| Compound | System | Theory | Remark | Result |
|---|---|---|---|---|
| Ti-ended 211 MAX-type Ti₂AlN(0001) with an Al(001) overlayer | - | r2SCAN+rVV10 | this method failed its lab check | reversible work per unit area to separate the interface into two free surfaces 4.12 J/m^2; work of adhesion (capped at twice the metal surface energy) 2.39 J/m^2; Young contact angle θY 0 ° |
| P4mm BaTiO3(100) on C2/c Ba2ZnO3(001) | - | r2SCAN+rVV10 | - | work per unit area to separate the interface into two free surfaces 1.74 J/m^2; closest atomic contact across the interface 1.84 angstrom; interface dipole 1.51 eV |
| cubic TiIr₃(110) on top of cubic LaAlO₃(110) | - | r2SCAN+rVV10 with HSE06 band edges | this method failed a lab check: a barrier's change between two metals on one substrate | n-type SBH 1.44 eV; p-type SBH 3.43 eV |
| Cmc21 Rb2S3(110) on Fm-3m CeO2(111) | - | r2SCAN+rVV10 | - | work per unit area to separate the interface into two free surfaces 0.40 J/m^2; closest atomic contact across the interface 2.63 angstrom; interface dipole -0.90 eV |
| tetragonal BiOF(001) grown on tetragonal AlInAs₂(001) [zincblende (100)] | - | r2SCAN+rVV10 | - | work per unit area to separate the interface into two free surfaces 0.45 J/m^2; closest atomic contact across the interface 2.31 angstrom; interface dipole -0.67 eV |
| Ge/Si₁₋ₓGeₓ (x = 0.875) interface grown on Si₀.₂₅Ge₀.₇₅(001) | - | HSE06 with spin–orbit coupling | - | conduction-band edge of the second layer above that of the first layer 0.025 eV; valence-band edge of the first layer above that of the second layer 0.128 eV; calculated energy gap of the first layer 0.704 eV; calculated energy gap of the second layer 0.856 eV |
| Hf₅Ge₃ deposited on 4H-SiC(0001̄) | - | r2SCAN with HSE06 band edges | this method failed its lab check | n-type SBH 1.27 eV; p-type SBH 1.87 eV |
| tetragonal Nb₅Te₄(110) grown on cubic TmAu(110) | - | r2SCAN+rVV10 | - | work per unit area to separate the interface into two free surfaces 1.45 J/m^2; closest atomic contact across the interface 3.03 angstrom; contact potential difference V_CPD 0.29 eV |
| 2D heterostructure PtSTe/SnS | - | r2SCAN+rVV10 with HSE06 band edges | - | conduction-band edge of the top layer above that of the bottom layer -0.733 eV |
| cubic Laves phase YPt₂(110) grown on rhombohedral Ba₃W₂O₉(112̄3) | - | r2SCAN+rVV10 | this method failed a lab check: work of separation | work per unit area to separate the interface into two free surfaces 1.38 J/m^2 |
| monolayer WSe₂ channel with an a-Si₀.₈Zn₀.₂O₁.₈ dielectric | - | dielectric-dependent PBE0 | a learned potential made the glass; this method failed its lab check | calculated forbidden gap width of the dielectric 8.282 eV |
| hexagonal VP(101̄0) grown on tetragonal TiAl₃(001) | - | r2SCAN+rVV10 | - | work per unit area to separate the interface into two free surfaces 3.29 J/m^2; closest atomic contact across the interface 2.35 angstrom; contact potential difference V_CPD 0.59 eV |
| P-4m2 AlGaAs2(112) [zincblende (110)] on P-4m2 AlInAs2(112) [zincblende (110)], fit 2 | - | r2SCAN+rVV10 with dielectric-dependent hybrid r2SCAN band edges | not checked against measurements | valence-band edge of the film above that of the substrate -0.13 eV; conduction-band edge of the film above that of the substrate 0.14 eV |
| P63/mmc AuSn(0001) on Fm-3m Mg2Ge(111) | - | r2SCAN+rVV10 with HSE06 band edges | this method failed a lab check: a barrier's change between two metals on one substrate | n-type SBH 0.04 eV; p-type SBH 0.39 eV |
| F-43m AlAs(110) on I-42d CuInS2(110) | - | r2SCAN+rVV10 with HSE06 band edges | - | valence-band edge of the film above that of the substrate 0.21 eV |
| BN(0001) (layered boron nitride type) with a Co(0001) overlayer | - | r2SCAN+rVV10 | - | equilibrium interfacial distance d0 3.20 angstrom |
| hexagonal Nb₄AlC₃(0001) on top of hexagonal Ba₄Ta₂O₉(0001) | - | r2SCAN+rVV10 with HSE06 band edges | this method failed a lab check: a barrier's change between two metals on one substrate | n-type SBH 4.65 eV; p-type SBH 0.95 eV |
| tetragonal InGaSb₂(100) [zincblende (110)] grown on wurtz-stannite AgCd₂GaS₄(100) | - | r2SCAN+rVV10 | - | work per unit area to separate the interface into two free surfaces 0.49 J/m^2; closest atomic contact across the interface 2.38 angstrom; interface dipole -0.47 eV |
| solid solution of bromine in titanium | - | r²SCAN | - | SFE slope dγ_SF/dc -26.351 mJ/m² per at.%; γ_SFE (pure host metal) 349.498 mJ/m²; misfit volume ΔV 1.038 Å^3 |
| 2D heterostructure HfSSe/WSTe | - | r2SCAN+rVV10 | unreliable, as it has next to no gap | interfacial binding energy (Eb) 16.41 meV/Å^2; interlayer distance d 3.734 angstrom; interface dipole 0.40 eV |
| hexagonal Ti₂AlC(0001) grown on C-type Dy₂O₃(110) | - | r2SCAN+rVV10 | this method failed a lab check: work of separation | work per unit area to separate the interface into two free surfaces 1.82 J/m^2 |
| AuCu₃ deposited on ZnO(0001̄) | - | r2SCAN with HSE06 band edges | this method failed its lab check | n-type SBH 0.45 eV; p-type SBH 2.05 eV |
| tetragonal AlInAs₂(100) [zincblende (110)] grown on monoclinic InGa₃N₄(010) [wurtzite (11-20)] | - | r2SCAN+rVV10 | - | work per unit area to separate the interface into two free surfaces 1.56 J/m^2; closest atomic contact across the interface 1.82 angstrom; interface dipole 0.31 eV |
| C in place of Ge at the interface of PdGe(001) on Ge(111) | 1.2×10¹⁴ per cm² | HSE | another sort of site lies lower; a coarse k-mesh; an idealized interface; the same calculation in r2SCAN failed its lab check | n-type SBH modulation by the interfacial dopant, relative to the undoped contact 0.13 eV |